With transition-state theory on optB88-vdW//r2SCAN+rVV10 (no better than guessing on published processes), we obtain for the initial uptake of MoOCl4 with no inhibitor on bare Mo(110) versus aminated monoclinic HfO2(001), with 3.8 bridging NH2 and 3.8 bridging OH per nm² (precursor at 10 Pa) (remark: r2SCAN+rVV10 missed its lab check on sticking probabilities; first steps on ideal surfaces, not a film's selectivity; the slab has a lower form; this approach missed its lab check on selectivity; uptake on Mo(110) may be too high; uptake on nitrided HfO2 is rough) a log10 of the uptake rate on Mo(110) over that on nitrided HfO2 (250 °C) of 0.0, a log10 of the uptake rate on Mo(110) over that on nitrided HfO2 (400 °C) of 0.2 and a log10 of the uptake rate on Mo(110) over that on nitrided HfO2 (550 °C) of 0.4.